{"formula": "NbZrCl6", "sg": "Fm-3m", "xc": "r²SCAN", "DOS near EF (about ±0.2 eV) [states/eV per atom]": 0.647}